When SiCl4 adsorbed on bare amorphous HfO2 (coverage 0.84 per nm², reacted: split into SiCl2 (on O) and 2 × Cl (on Hf), 2 Si-Cl bonds opened) is calculated with rev-vdW-DF2//r²SCAN+rVV10 (remark: not checked against measurements; one small patch, and a learned potential made the glass; other products may be lower), the reactive adsorption energy from the gas (negative if exothermic) is -2.74 eV.
We ran rev-vdW-DF2 on SiHMe3 adsorbed on bare Ru(0001) (coverage 0.99 per nm², reacted: split into SiC3H9 (on Ru) and H (on Ru), 1 Si-H bond opened) (remark: the same calculation in r2SCAN+rVV10 missed its lab check; other products may be lower) and found that its reactive adsorption energy from the gas (negative if exothermic) is -1.81 eV.
When NH/H/Si0.5Ge0.5(100)-(2×1) with 1 ML H, i.e. one H per surface dimer atom (coverage 0.82 per nm², reacted: NH2 (with H from the surface, on Si)) is calculated with rev-vdW-DF2//r²SCAN+rVV10 (remark: not checked against measurements; one random arrangement of the alloy; other products may be lower), the reactive adsorption energy from the gas (negative if exothermic) is -4.85 eV.
We ran ωB97M-V//r²SCAN+rVV10 on Sn(NMe2)4 adsorbed on α-cristobalite SiO2(101) with 4.9 Si-CH3 per nm² (coverage 0.61 per nm², reacted: split into SnC7H21N3 (with CH3 from the surface, unbound) and C2H6N (on Si), 1 Sn-N bond opened) (remark: not checked against measurements; other products may be lower) and found that its reactive adsorption energy from the gas (negative if exothermic) is -1.46 eV.
We ran RPBE-D3//r²SCAN+rVV10 on MoO2Cl2 adsorbed on Si(100)-(2×1), with one H on each dimer atom (coverage 0.85 per nm², reacted: split into MoOHCl2 (with H from the surface, on Si) and O (on Si), 1 Mo-O bond opened) (remark: not checked against measurements; other products may be lower) and found that its reactive adsorption energy from the gas (negative if exothermic) is -1.05 eV.
We ran r²SCAN+rVV10 on MeSO3H adsorbed on bare θ-TaN(0001), ending in Ta (coverage 1.12 per nm², reacted: split into CH3 (on Ta), S (on Ta), 2 × O (on Ta) and OH (on Ta), 1 S-C and 3 S-O bonds opened) (remark: this method missed its lab check; the surface is metastable, as it has a lower form; other products may be lower) and found that its reactive adsorption energy from the gas (negative if exothermic) is -16.46 eV.
When HfCl4 on fluorinated α-Al2O3(1-102) with a terminal F coverage of 8.2 nm⁻² and a bridging F coverage of 8.2 nm⁻² (coverage 0.82 per nm², reacted: split into HfCl3 (on F) and Cl (on Al), 1 Hf-Cl bond opened) is calculated with r²SCAN+rVV10 (remark: not checked against measurements; the surface is metastable, as it has a lower form; other products may be lower), the reactive adsorption energy from the gas (negative if exothermic) is -2.08 eV.
We ran RPBE on SiH2 adsorbate on the clean (110) surface of tungsten (coverage 0.88 per nm², reacted: split into Si (on W) and 2 × H (on W), 2 Si-H bonds opened) (remark: the same calculation in r2SCAN+rVV10 missed its lab check; other products may be lower) and found that its reactive adsorption energy from the gas (negative if exothermic) is -4.59 eV.
We ran ωB97M-V//r²SCAN+rVV10 on H2O on the bare (001) surface of anatase TiO2 (coverage 0.78 per nm², reacted: split into OH (on Ti) and H (on O), 1 O-H bond opened) (remark: not checked against measurements; the real surface's reconstruction is left out) and found that its reactive adsorption energy from the gas (negative if exothermic) is -2.05 eV.